{"formula": "LuTa₃O₉", "sg": "P2₁/m", "xc": "r2SCAN with spin–orbit coupling", "valence-band spin splitting Δv [meV]": 0.00, "valence-band spin-splitting constant [eV Å]": 0.00, "spin-orbit-induced spin splitting in the conduction band [meV]": 0.00, "conduction-band spin-splitting coefficient α [eV Å]": 0.00}
{"formula": "La₃CoSb", "sg": "Pm3̄m", "xc": "r2SCAN+rVV10", "DOS(EF) [per eV per atom]": 0.64}